DFT results

Compound & Symmetry & Theory & Result \\
\hline
Zn$_{2}$AgZr$_{3}$ & P4/mmm, no. 123 & r²SCAN & states at the Fermi level 0.54 per eV per atom \\
GaInZn$_{2}$O$_{5}$ & Cm, no. 8 & r²SCAN & formation energy -1.8 eV per atom \\